Calculated properties

Formula  Space group  Case  Functional  Remark  Result
Ba2ZnAs2  Ibam  -  r2SCAN+rVV10  without LO-TO splitting  highest Γ-point phonon frequency 197 cm-1
PrCuSn  P63/mmc  mobile electrons  DFT-HSE06  -  absolute Seebeck coefficient S(T = 900 K) at doping level N = 1e+18 cm⁻³ -21 μV K⁻¹; absolute Seebeck coefficient S(T = 900 K) at doping level N = 1e+19 cm⁻³ -21 μV K⁻¹; absolute Seebeck coefficient S(T = 900 K) at doping level N = 1e+20 cm⁻³ -22 μV K⁻¹; absolute Seebeck coefficient S(T = 900 K) at doping level N = 1e+21 cm⁻³ -25 μV K⁻¹
Li2Hg8In3  Cmmm  Hg 4f core-level photoemission, reference: mercury, in space group 166  DFT-r2SCAN  -  binding energy below the Fermi energy 100.05 eV; chemical shift of the core level 0.15 eV; initial-state CLS 0.17 eV; core-level shift due to final-state effects -0.02 eV
SrRh2(P2O7)2  P-1  mobile holes (h⁺)  r2SCAN + SOC  -  absolute Seebeck coefficient S(T = 900 K) at doping level N = 1e+18 cm⁻³ 781 μV K⁻¹; absolute Seebeck coefficient S(T = 900 K) at doping level N = 1e+19 cm⁻³ 583 μV K⁻¹; absolute Seebeck coefficient S(T = 900 K) at doping level N = 1e+20 cm⁻³ 384 μV K⁻¹; absolute Seebeck coefficient S(T = 900 K) at doping level N = 1e+21 cm⁻³ 187 μV K⁻¹
KGa3  I-4m2  at 600 K  DFT-r2SCAN  -  lattice thermal conductivity κL 0.75 W/m-K; isotope-pure lattice thermal conductivity (LTC) 0.75 W/m-K; lattice thermal conductivity at a crystallite size of 100 nm 0.66 W/m-K; lattice component of thermal diffusivity 0.44 mm²/s; constant-volume volumetric heat capacity ρc_v 1.72 MJ/(m³ K); heat-capacity-weighted mean anharmonic linewidth relative to frequency (%) 6.6
RbCr5S8  C2/m  -  DFT-r2SCAN  -  rms atomic displacement of rubidium per Cartesian direction at 0 K 0.058 Å; rms atomic displacement of chromium per Cartesian direction at 0 K 0.042 Å; rms atomic displacement of sulfur per Cartesian direction at 0 K 0.048 Å
TlNbOBr4  C2  -  HSE06 + SOC  -  thermoelectric power of the undoped crystal at 900 K 184 μV K⁻¹
C4H12N12Na2O6  C2/m  electrons  r2SCAN + SOC  The electrons are so heavy that they may hop rather than move in bands, which the calculation assumes  absolute Seebeck coefficient S(T = 300 K) at doping level N = 1e+18 cm⁻³ -757 μV K⁻¹; absolute Seebeck coefficient S(T = 300 K) at doping level N = 1e+19 cm⁻³ -558 μV K⁻¹; absolute Seebeck coefficient S(T = 300 K) at doping level N = 1e+20 cm⁻³ -359 μV K⁻¹; absolute Seebeck coefficient S(T = 300 K) at doping level N = 1e+21 cm⁻³ -147 μV K⁻¹